Calculated properties

Within DFT-PBEsol, Y2Pd3AuZn10 (space group Cm) is found to have a mean distance from Au to its 7 nearest neighbours of 2.649 Å and a mean distance from Pd to its 7 nearest neighbours of 2.571 Å.